r2SCAN+rVV10 run on glassy 25Al2O3–38.7MgO–36.2SiO2 (mol%) (remark: a learned potential made the glass) finished: harmonic vibrational heat capacity per unit mass at 100 K = 0.257 J/(g K), harmonic vibrational heat capacity per unit mass at 150 K = 0.433 J/(g K), harmonic vibrational heat capacity per unit mass at 200 K = 0.582 J/(g K), harmonic vibrational heat capacity per unit mass at 250 K = 0.702 J/(g K), harmonic vibrational heat capacity per unit mass at 300 K = 0.799 J/(g K), harmonic vibrational heat capacity per unit mass at 400 K = 0.935 J/(g K)